r2SCAN+SOC run on MnAu3Te4 (manganese gold telluride) (P-43m, cubic) finished: orbital moments (spins along a, Mn) = 0.007 μB, orbital moments (spins along a, Te) = 0.005 μB
r2SCAN+SOC run on CoNi6Al intermetallic (P4/mmm, tetragonal) finished: orbital moments (spins along c, Co) = 0.073 μB, orbital moments (spins along a, Co) = 0.080 μB